DFT results

1. AlAs (F-43m, No. 216), in tension along [221], other stresses relaxed: r2SCAN true tensile stress (at 1% tensile strain) 1.27 GPa, true tensile stress (at 2.5% tensile strain) 3.12 GPa, true tensile stress (at 5% tensile strain) 5.98 GPa, true tensile stress (at 7.5% tensile strain) 8.52 GPa, true tensile stress (at 10% tensile strain) 10.7 GPa, true tensile stress (at 12.5% tensile strain) 12.5 GPa
2. Cu (Fm-3m, No. 225), ordered alloy with rhodium at a site fraction x = 1/16 on the copper sublattice, neutral Cu15Rh cell of symmetry Im-3m, in tension along [110], other stresses relaxed: RPBE true tensile stress (at 1% tensile strain) 1.19 GPa, true tensile stress (at 2.5% tensile strain) 2.70 GPa, true tensile stress (at 5% tensile strain) 4.21 GPa, true tensile stress (at 6.2% tensile strain) 4.59 GPa, true tensile stress (at 7.5% tensile strain) 4.71 GPa, true tensile stress (at 8.8% tensile strain) 4.67 GPa
3. OZn (P6_3mc, No. 186), wurtzite structure, under a constant hydrostatic pressure of 8 GPa, in tension along [2-1-10], other stresses relaxed, stress and strain counted from the hydrostatic state: r2SCAN true tensile stress (at 1% tensile strain) 1.04 GPa, true tensile stress (at 2.5% tensile strain) 2.44 GPa, true tensile stress (at 5% tensile strain) 4.62 GPa, true tensile stress (at 7.5% tensile strain) 6.65 GPa, true tensile stress (at 10% tensile strain) 8.43 GPa, true tensile stress (at 12.5% tensile strain) 9.60 GPa
4. CSi (F-43m, No. 216), under a constant hydrostatic pressure of 8 GPa, in tension along [100], other stresses relaxed, stress and strain counted from the hydrostatic state: PBEsol true tensile stress (at 15% tensile strain) 56.8 GPa, true tensile stress (at 17.5% tensile strain) 66.1 GPa, true tensile stress (at 20% tensile strain) 74.8 GPa, true tensile stress (at 22.5% tensile strain) 82.9 GPa, true tensile stress (at 25% tensile strain) 90.2 GPa, true tensile stress (at 27.5% tensile strain) 96.6 GPa
5. Co (P63/mmc), in uniaxial strain normal to (10-10), lateral lattice held: r2SCAN (remark: past the first instability in PBEsol) true tensile stress (at 27% tensile strain) 31.1 GPa, true tensile stress (at 30% tensile strain) 31.7 GPa, true tensile stress (at 33% tensile strain) 31.9 GPa, true tensile stress (at 36% tensile strain) 32.2 GPa, true tensile stress (at 39% tensile strain) 32.1 GPa, true tensile stress (at 42% tensile strain) 31.8 GPa
6. CdTe (F-43m, No. 216), in uniaxial strain normal to (100), lateral lattice held: PBEsol (remark: past the first instability in r2SCAN) true tensile stress (at 27% tensile strain) 9.62 GPa, true tensile stress (at 30% tensile strain) 10.2 GPa, true tensile stress (at 33% tensile strain) 10.6 GPa, true tensile stress (at 36% tensile strain) 11.0 GPa, true tensile stress (at 39% tensile strain) 11.2 GPa, true tensile stress (at 42% tensile strain) 11.4 GPa
7. AlCo (Pm-3m, No. 221), in uniaxial strain normal to (100), lateral lattice held: r2SCAN (remark: run without spin, though a magnetic state lies lower at the highest stress) true tensile stress (at 18% tensile strain) 30.2 GPa, true tensile stress (at 21% tensile strain) 32.2 GPa, true tensile stress (at 24% tensile strain) 33.6 GPa, true tensile stress (at 27% tensile strain) 34.8 GPa
8. Ni2Si (Pnma, No. 62), Co2Si-type structure, axes b < a < c, in tension along [100], other stresses relaxed: PBEsol true tensile stress (at 1% tensile strain) 1.61 GPa, true tensile stress (at 2.5% tensile strain) 3.47 GPa, true tensile stress (at 5% tensile strain) 5.39 GPa, true tensile stress (at 6.2% tensile strain) 5.81 GPa, true tensile stress (at 6.9% tensile strain) 5.93 GPa, true tensile stress (at 7.5% tensile strain) 5.95 GPa